Simulation summary

compound, symmetry, case, method, remark, result
orthorhombic In6P5As, Pmm2, -, PBE, doubtful: the gap is so narrow that the bands may be inverted, average electron effective mass 0.02 m_e
VReS4, -, "two-dimensional crystal, +3% uniaxial strain along a shortest lattice vector", PBE, -, calculated Eg (direct) 1.207 eV
orthorhombic CoAgSi2, Pmn2_1, -, r²SCAN, -, N(E) within ~0.2 eV of EF 0.368 states/eV per atom
orthorhombic CoCuAl, Imma, -, PET-OMat-S (machine-learned potential), -, lowest Γ-point phonon frequency excluding acoustic modes (imaginary reported as negative) -76.19 cm-1